According to LDA, ordered CdSe0.2Te0.8 in I-4 has a hole mass (harmonic mean over directions) of 0.102 m_e.
At the BEEF-vdW level, C11b Ti2Pd (remark: without LO-TO splitting) shows a top optical phonon of 302 cm-1.
At the HSE level, Mg2AsP7 in P1 shows a calculated smallest direct gap of 1.152 eV.
According to HSE, NbCuB in P-62m has a calculated band gap of 0.0 eV.